DFT results

MnSnF₆ [#148], start: HSE06 | G₀W₀@HSE06 | band gap by G0W0 from HSE06 6.80 eV | least direct gap within one spin by G0W0 from HSE06 6.80 eV | splitting of the conduction edge between the spins by G0W0 from HSE06 0.00 eV | splitting of the valence edge between the spins by G0W0 from HSE06 0.00 eV
In2V2O7 [Cm], start: HSE06 | G₀W₀@HSE06 | band gap by G0W0 from HSE06 2.52 eV | least direct gap within one spin by G0W0 from HSE06 2.71 eV | splitting of the conduction edge between the spins by G0W0 from HSE06 0.34 eV | splitting of the valence edge between the spins by G0W0 from HSE06 2.70 eV
Bi₂NiO₆ [#136], start: HSE06 | G₀W₀@HSE06 | band gap by G0W0 from HSE06 0.67 eV | least direct gap within one spin by G0W0 from HSE06 0.7 eV | splitting of the conduction edge between the spins by G0W0 from HSE06 0.00 eV | splitting of the valence edge between the spins by G0W0 from HSE06 0.00 eV
V₃MoO₆ [#148], start: HSE06 | G₀W₀@HSE06 | band gap by G0W0 from HSE06 1.86 eV | least direct gap within one spin by G0W0 from HSE06 1.86 eV | splitting of the conduction edge between the spins by G0W0 from HSE06 0.00 eV | splitting of the valence edge between the spins by G0W0 from HSE06 0.00 eV
Fe₃O₄ [#63], start: HSE06 | G₀W₀@HSE06 | band gap by G0W0 from HSE06 1.33 eV | least direct gap within one spin by G0W0 from HSE06 1.51 eV | splitting of the conduction edge between the spins by G0W0 from HSE06 0.00 eV | splitting of the valence edge between the spins by G0W0 from HSE06 0.00 eV
FeO [#15], start: HSE06 | G₀W₀@HSE06 | band gap by G0W0 from HSE06 2.39 eV | least direct gap within one spin by G0W0 from HSE06 2.39 eV | splitting of the conduction edge between the spins by G0W0 from HSE06 0.00 eV | splitting of the valence edge between the spins by G0W0 from HSE06 0.00 eV
1T-Li₂MnO₂, start: HSE06 | G₀W₀@HSE06 | band gap by G0W0 from HSE06 5.49 eV | least direct gap within one spin by G0W0 from HSE06 5.57 eV | splitting of the conduction edge between the spins by G0W0 from HSE06 0.00 eV | splitting of the valence edge between the spins by G0W0 from HSE06 0.00 eV